When the Σ5 (310)[001] symmetric tilt coincidence-site-lattice boundary in CsCl-type IrAl with Cu occupying the Al site (substituting on the most compressed Al site, one solute atom per 0.85 nm²) is calculated with DFT-r2SCAN (remark: not checked against measurements), the E_seg relative to a substitutional site in bulk IrAl (negative if bound) is 0.93 eV.